formula & system & functional & remark & electron affinity χ [eV] \\
\hline
In$_7$GaSe$_8$ & neutral Se on the In site (SeIn) (site 1 of 3) in a sheet, 32-atom cell & HSE06 & doubtful & 5.26 \\